Calculated properties

[r2SCAN meta-GGA] rhombohedral Al₅As₄In₂P₃ (space group R3m), -1.5% uniaxial strain along [0001]: volume = 23.1 Å³/atom
[PBEsol+DMFT] cubic MnPbPd₂ (space group Fm-3m), +1.2% biaxial strain in the (001) plane: largest lasting moment of a d shell in the paramagnet = 4.027 μB, largest instantaneous moment of a d shell = 4.098 μB